BiRh3S6 (space group C2/m) by r²SCAN+rVV10 => enthalpy of formation -0.57 eV/atom
In2WN4 (space group No. 74) by DFT-r2SCAN => mean atomic volume 13.1 Å³ per atom
Ni2TiSiO6 (space group No. 14) by r²SCAN+U (remark: the magnetic order is undecided) => highest magnetic moment on any atom 1.72 μB, μ_0M_s 0.22 T, magnetic energy difference ΔE = E_other − E_FM (lowest-energy other order) -3 meV per magnetic atom
Pd3S8 (space group No. 148) by DFT-r2SCAN => bulk modulus B 76 GPa
Sr4Mo3O10 (space group No. 139) by DFT-r2SCAN => total magnetic moment per atom 0.00 μ_B/atom
AuIn2GaO5 (space group No. 160) by DFT-r2SCAN => mean atomic volume 12.9 Å³ per atom
NaSrNbVO6 (space group No. 4), (010) surface by DFT-r2SCAN => surface energy 0.96 J/m2
ScGaHfO5 (space group No. 12) by DFT-r2SCAN => mean atomic volume 14.0 Å³ per atom